Computed values

* boron carbide (B4C) (Cm), C-site I, Wyckoff 2a site, 4-fold coordinated by B, mean neighbour distance 1.56 Å: DD-RSH-CAM (remark: this charge state isn't settled) shortest I–B bond length, q = -3 2.06 Å, off-centre displacement of the I atom at charge -3 0.58 Å